We ran PBEsol on Co (cobalt) in No. 225 (under (111)[-1-12] shear, all other stress components relaxed) (remark: not checked against measurements; the functionals may not fail in the same way; in PBEsol an instability sets in before the peak) and found that its shear strain (engineering) at peak stress is 24.5 %.

When Mo5Si3 in I4/mcm (W5Si3-type structure, in shear on (110) along [1-11], other stresses relaxed) is calculated with RPBE (remark: not checked against measurements), the shear strain (engineering) at peak stress is 23.4 %.

We ran RPBE on InAs (indium(III) arsenide) in No. 216 (under (001)[100] shear, all other stress components relaxed) (remark: not checked against measurements) and found that its shear strain (engineering) at peak stress is 29.8 %.

We ran PBEsol on TaSi2 (tantalum disilicide) in No. 180 (C40 structure, (0001)[01-10] shear, all other stress components relaxed) (remark: not checked against measurements) and found that its shear strain (engineering) at peak stress is 18.7 %.